Computed values

r2SCAN on HSE06 geometries run on monoclinic hafnia (space group P2_1/c), Al incorporated on the Hf sublattice complexed with Sn incorporated on the Hf sublattice (Al_Hf–Sn_Hf), charge 0, spin 1/2, about C1 symmetry, nucleus: Hf with 7 O at 2.03 to 2.28 Å, 2.28 Å from the atom with the most spin (remark: a lower, rearranged state exists) finished: atomic spin population (Voronoi partitioning) = -0.011 electrons
r2SCAN on HSE06 geometries run on beta-silicon carbide, Fe incorporated on the Si sublattice (Fe_Si), 3C polytype, charge 0, spin 2, about C3v symmetry, nucleus: C with 3 Si at 1.88 to 1.90 Å and 1 Fe at 1.99 Å, 1.99 Å from the atom with the most spin (remark: may be spin-contaminated) finished: atomic spin population (Voronoi partitioning) = -0.098 electrons